Simulation summary

## β-Si3N4, Mg–B complex (Mg_Si–B_Si), lowest-energy configuration for each charge state
DFT-HSE06 results
remark: the pair may not be bound; it may have changed its form; not checked against measurements
change in defect formation energy at +2% biaxial strain in the (001) plane for charge state -3, with the Fermi level at the VBM: -242 meV

## rhombohedral LaAlO3 (R-3c), Zn on Al's site, in its lowest form at each charge
DFT-HSE06 results
remark: rough, as the host's stress is far from linear; the supercell may bias an open shell's anisotropy; it may have changed its form; not checked against measurements
change in defect formation energy at +2% biaxial strain in the (001) plane for charge state +1, with the Fermi level at the VBM: -473 meV